Computed values

| crystal | case | method | remark | maximum coverage before sites run out or added molecules gain over 0.5 eV less than the first [molecules per nm²] |
|---|---|---|---|---|
| methylated a-SiO$_2$ (SiOCH model) with 2.8 Si-CH$_3$ and 1.4 OH per nm² | inhibitor layer of (dimethylamino)trimethylsilane (bound by SiMe3(NMe2) + H* → SiC3H9* + C2H7N), slab cell with a surface area of 1.45 nm² | HSE06-D3(BJ)//r²SCAN+rVV10 | r2SCAN+rVV10 missed its lab check on layers' densities and losses; another form might fill its gaps; one patch of a glass that a learned potential made; the slab may have a lower form | 0.7 |